Calculated properties

Calculations on Ti4Cu (I4/mmm) with r2SCAN meta-GGA yield an energy of formation of -0.04 eV per atom.
With r2SCAN+SOC, we obtain for Zn7S3Te4 (Imm2) (remark: doubtful: it includes the strain energy of another functional's geometry) an energy of formation of -0.69 eV per atom.
Calculations on Sc6Pd3Li2Ag (Immm) with r2SCAN meta-GGA yield an energy of formation of -0.50 eV per atom.
With r2SCAN meta-GGA, we obtain for NbMo2C (Cmcm) an energy of formation of -0.07 eV per atom.
With GGA-PBEsol, we obtain for YSbO3 (R3m) an energy of formation of -2.43 eV per atom.
Calculations on AuAgIn2 (Pm) with GGA-PBEsol (remark: doubtful: it relaxed to a cell whose proportions differ from the given one's by over 8%) yield an energy of formation of -0.13 eV per atom.
Calculations on YCuAs (P-6m2) with HSE06 hybrid DFT (remark: doubtful: it includes the strain energy of another functional's geometry) yield an energy of formation of -1.05 eV per atom.
With r2SCAN meta-GGA, we obtain for Li3VS2Se2 (Cmm2) an energy of formation of -1.20 eV per atom.